Task: estimate the DFT-HSE06 result for RhSc3S6 in No. 148.
Answer: ΔE_f -1.70 eV atom⁻¹